{"formula": "titanium orthosilicate", "sg": "Pmn2₁", "case": "(010) slab, 9.0 Å film", "xc": "SevenNet-0 (machine-learned potential)", "E_surf [J/m²]": 0.55}
{"formula": "tantalum pentoxide", "sg": "Cmmm", "case": "(010) slab, 6.4 Å film", "xc": "LDA", "E_vac − E_VBM [eV]": 5.92}
{"formula": "ferroelectric LiNbO3", "sg": "R3c", "case": "(11-20) surface, 10.3 Å film", "xc": "GGA-PBEsol", "E_vac − E_CBM [eV]": 3.87, "expt.": "LiNbO3 (R3c): electron affinity = 1.5 eV"}
{"formula": "Al₂SbAs", "sg": "P-4m2", "xc": "r²SCAN", "density ρ [g/cm³]": 3.991, "average nearest-neighbor distance ⟨dNN⟩ [Å]": 2.537, "mean bond length at the As site for 4-fold coordination [Å]": 2.503, "mean bond length at the Sb site for 4-fold coordination [Å]": 2.636}
{"formula": "TiCo2Al2", "sg": "I4mm", "case": "(110) surface, 4.0 Å film", "xc": "GGA-PBEsol", "average nearest-neighbor distance ⟨dNN⟩ [Å]": 2.372, "film thickness (nucleus to nucleus) [Å]": 2.314, "shortest interatomic contact [Å]": 2.313}
{"formula": "ZrAsP", "sg": "Pmc21", "xc": "GGA-PBEsol", "density ρ [g/cm³]": 6.243, "average nearest-neighbor distance ⟨dNN⟩ [Å]": 2.647, "lattice constant a [Å]": 3.578, "cell parameter along the b axis [Å]": 8.876, "lattice parameter c [Å]": 6.604, "mean bond length at the As site for 7-fold coordination [Å]": 2.732}
{"formula": "VGaC₂", "sg": "R3m", "case": "titanium on the vanadium site (Ti_{V}), 1 in 7", "xc": "GGA-PBEsol", "remark": "doubtful", "lattice constant a [Å]": 3.294, "lattice parameter c [Å]": 15.61}
{"formula": "Cu4Al3", "sg": "C2/m", "xc": "GGA-PBEsol", "E_f [eV per atom]": -0.16}